{"formula": "Ru(0001), with a quarter layer of O in hcp hollows (2×2)", "case": "C atom (in C8H10O2Ru; bonded to O and Ru, and to 3 Ru of the surface; one of 2 alike) of the adsorbed product of the step Ru(dmbd)(CO)3 → Ru(dmbd)(CO)2* + CO* (dmbd = 2,3-dimethylbutadiene), coverage 0.99 per nm²", "xc": "r2SCAN ΔSCF on r2SCAN+rVV10 geometries", "remark": "its lab check passed, but had no case like this; the product may have lower forms", "EB(C 1s) (EF = 0, calibrated to one experimental line) [eV]": 285.35}
{"formula": "dried amorphous SiO2, with strained, exposed Si and 1.4 free OH per nm²", "case": "C atom (bonded to 3 H and C; 2.8 Å above the adsorbate-free surface's top heavy atom) of intact adsorbed SiMe3(NEt2), coverage 0.69 per nm²", "xc": "HSE06 ΔSCF on r2SCAN+rVV10 geometries", "remark": "its lab check passed, but had no case like this; one small patch, and a learned potential made the glass; the surface is metastable, as it has a lower form", "C 1s core-level binding energy (CLBE, from the surface's pre-adsorption vacuum level, aligned to one measured peak) [eV]": 291.44}
{"formula": "hydroxylated monoclinic HfO2(-111), with 2.3 terminal OH and 2.3 bridging OH per nm²", "case": "C atom (bonded to H and 2 C; one of 2 alike) of intact adsorbed thiophene, coverage 0.76 per nm²", "xc": "PBEsol ΔSCF on r2SCAN+rVV10 geometries", "remark": "its lab check passed, but had no case like this", "C 1s core-level binding energy (CLBE, from the surface's pre-adsorption vacuum level, aligned to one measured peak) [eV]": 289.94}